| Formula | Symmetry | System | Theory | Calculated band gap [eV] |
|---|---|---|---|---|
| In3Al2P2N2As | Pm | +3% uniaxial strain along [001] | GGA-PBEsol | 0.00 |